According to PBEsol ΔSCF on r²SCAN+rVV10 geometries, an O atom (in C4H10O2Si; bonded to C and Si; accepting an H bond from O; one of 2 alike) of the adsorbed product of the step O-H* + O-Si(OEt)3* → (O)2Si(OEt)2* + EtOH (earlier: Si(OEt)4 binds at O-H and loses OEt as EtOH) on hydroxylated α-Al2O3(0001) surface with 15.3 bridging OH groups per nm² (surface concentration Γ = 0.73 nm⁻²) (remark: its lab check passed, but had no case like this; the product may have lower forms) has an O 1s core-level binding energy (CLBE, from the surface's pre-adsorption vacuum level, aligned to one measured peak) of 536.73 eV and an O 1s CLS relative to the substrate component of 2.39 eV.
According to HSE06 ΔSCF on r²SCAN+rVV10 geometries, a surface O atom (bonded to H and 2 Ga; level with the adsorbate-free surface's top heavy atom) beside the adsorbed product of the step H2O → OH* + H* (H2O dissociates at a bond to H) on beta-Ga2O3 (010) (clean surface) (surface concentration Γ = 0.73 nm⁻²) (remark: its lab check passed, but had no case like this; the surface is metastable, as it has a lower form; the product may have lower forms) has an O 1s core-level binding energy (CLBE, from the surface's pre-adsorption vacuum level, aligned to one measured peak) of 538.61 eV and an O 1s CLS relative to the substrate component of 2.32 eV.
According to PBEsol ΔSCF on r²SCAN+rVV10 geometries, a surface O atom (bonded to H and Zn, and to Zn of the adsorbate; 0.6 Å above the adsorbate-free surface's top heavy atom) beside the adsorbed product of the step O-H* + ZnMe2 → O-ZnMe* + CH4 on ZnO(0001) (wurtzite, hydroxylated, 5.6 bridging OH/nm²) (surface concentration Γ = 0.92 nm⁻²) (remark: its lab check passed, but had no case like this; the slab has an unscreened polarization field; the slab's own field lowers the top's lines by roughly 0.2 eV against the substrate's; the product may have lower forms) has an O 1s core-level binding energy (CLBE, from the surface's pre-adsorption vacuum level, aligned to one measured peak) of 534.60 eV and an O 1s CLS relative to the substrate component of 1.08 eV.
At the r²SCAN ΔSCF on r²SCAN+rVV10 geometries level, an O atom (bonded to H and C, and to Hf of the surface) of intact adsorbed MeOH on hydroxylated m-HfO2(-111) surface with terminal OH, bridging OH and H2O coverages of 2.3, 2.3 and 2.3 nm⁻² (surface concentration Γ = 0.76 nm⁻²) (remark: its lab check passed, but had no case like this) shows an O 1s core-level binding energy (CLBE, from the surface's pre-adsorption vacuum level, aligned to one measured peak) of 538.67 eV, an O 1s CLS relative to the substrate component of 3.94 eV, an initial-state contribution to the substrate-referenced oxygen 1s binding-energy shift of 2.36 eV and a final-state contribution to the O 1s core-level shift relative to the substrate peak of 1.58 eV.
According to r²SCAN ΔSCF on r²SCAN+rVV10 geometries, a surface O atom (bonded to Zr, and to Zr of the adsorbate; 0.3 Å above the adsorbate-free surface's top heavy atom) beside the adsorbed product of the step O-H* + (O)2Zr(C5H5)(NMe2)* → (O)3Zr(C5H5)* + HNMe2 (earlier: ZrCp(NMe2)3 binds at O-H and loses NMe2 as HNMe2, then the grafted group loses NMe2 as HNMe2 to another O-H) on hydroxylated monoclinic ZrO2(-111) surface (4.5 bridging OH/nm²) (surface concentration Γ = 0.75 nm⁻²) (remark: its lab check passed, but had no case like this; the product may have lower forms) has an O 1s core-level binding energy (CLBE, from the surface's pre-adsorption vacuum level, aligned to one measured peak) of 534.20 eV, an O 1s CLS relative to the substrate component of -0.46 eV, an initial-state contribution to the substrate-referenced oxygen 1s binding-energy shift of -0.43 eV and a final-state contribution to the O 1s core-level shift relative to the substrate peak of -0.03 eV.
According to HSE06 ΔSCF on r²SCAN+rVV10 geometries, a surface O atom (bonded to Ga, and to Hf of the adsorbate; 0.3 Å below the adsorbate-free surface's top heavy atom) beside the adsorbed product of the step O-H* + O-Hf(NEtMe)3* → (O)2Hf(NEtMe)2* + HNEtMe (earlier: Hf(NEtMe)4 binds at O-H and loses NEtMe as HNEtMe) on amorphous InGaZnO4 surface at a coverage of 6.9 OH per nm² (surface concentration Γ = 0.86 nm⁻²) (remark: its lab check passed, but had no case like this; one small patch, and a learned potential made the glass; the surface is metastable, as it has a lower form; the product may have lower forms) has an O 1s core-level binding energy (CLBE, from the surface's pre-adsorption vacuum level, aligned to one measured peak) of 534.45 eV and an O 1s CLS relative to the substrate component of -0.09 eV.
According to r²SCAN ΔSCF on r²SCAN+rVV10 geometries, a surface O atom (bonded to H and 3 La; donating an H bond to O; 0.4 Å above the adsorbate-free surface's top heavy atom) beside reacted HCOOH (split into CHO2 (on La) and H (on O)) on unfunctionalized (0001) face of hexagonal La2O3 (surface concentration Γ = 0.83 nm⁻²) (remark: its lab check passed, but had no case like this; other products may be lower; a little less sure, as it converged slowly) has an O 1s core-level binding energy (CLBE, from the surface's pre-adsorption vacuum level, aligned to one measured peak) of 535.79 eV.
According to r²SCAN ΔSCF on r²SCAN+rVV10 geometries, an O atom (in C2H3O2, which has no bond to the surface; bonded to C; accepting 3 H bonds from N; one of 2 alike) of reacted acetic acid (split into C2H3O2 (with no bond to the surface) and H (on N)) on AlN(10-10) with one NH2 adsorbed at each top-layer Al site and one H at each top-layer N site (surface concentration Γ = 1.08 nm⁻²) (remark: its lab check passed, but had no case like this; other products may be lower) has an O 1s core-level binding energy (CLBE, from the surface's pre-adsorption vacuum level, aligned to one measured peak) of 534.93 eV.
According to HSE06 ΔSCF on r²SCAN+rVV10 geometries, an O atom (in C9H24N3O3Zr; bonded to O and C; accepting 2 H bonds from O) of the adsorbed product of the step O-Zr(NEtMe)3* + O3 → O-Zr(NEtMe)2(NMeCHMe-OOOH)* (earlier: Zr(NEtMe)4 binds at O-H and loses NEtMe as HNEtMe) on hydroxylated α-cristobalite SiO2(101) (single silanols, 4.9 OH/nm²) (surface concentration Γ = 0.61 nm⁻²) (remark: its lab check passed, but had no case like this; the product may have lower forms; less sure, as electrons probably drifted into a level that the hole pulls down) has an O 1s core-level binding energy (CLBE, from the surface's pre-adsorption vacuum level, aligned to one measured peak) of 538.62 eV and an O 1s CLS relative to the substrate component of 0.67 eV.
According to PBEsol ΔSCF on r²SCAN geometries, an O atom (bonded to 1 Ti at 2.01 Å and 2 Hf at 2.02 to 2.16 Å; 2.8 Å from the defect's centre; 2.2 Å into the amorphous HfO2 from the electrode's outer plane) at C on O's site (0.4 Å outside the electrode's outer plane) in a stack of a-HfO2 between two Ti3AlC(001) contacts (remark: atoms' shifts narrowly missed their lab check; one small model of the interface; includes a wider rearrangement of the stack; atoms move off their sites; the stack's own moments are left out; the oxide's binding energies are probably too high) has an O 1s BE (vs. E_F, calibrated to one measured line) of 530.89 eV.
According to HSE06 ΔSCF on r²SCAN+rVV10 geometries, an O atom (in C2H5O; bonded to C, and to Ti of the surface; accepting an H bond from O) of the adsorbed product of the step OH* + EtOH → OEt* + H2O on hydroxylated anatase TiO2(001), with 4.7 terminal OH per nm² (coverage 0.78 per nm²) (remark: the real surface's full reconstruction is left out; the product may have lower forms) has an O 1s core-level binding energy (CLBE, from the surface's pre-adsorption vacuum level, aligned to one measured peak) of 536.82 eV and an O 1s CLS relative to the substrate component of 1.06 eV.
At the PBEsol ΔSCF on r²SCAN+rVV10 geometries level, an O atom (bonded to 2 Ge of the surface) of reacted O3 (split into O (on Ge) and O2 (on Ge)) on Ge(100)-(2×1), with one OH and one H on each dimer, and every OH on the same side of the row (coverage 0.78 per nm²) (remark: other products may be lower) shows an O 1s core-level binding energy (CLBE, from the surface's pre-adsorption vacuum level, aligned to one measured peak) of 535.09 eV.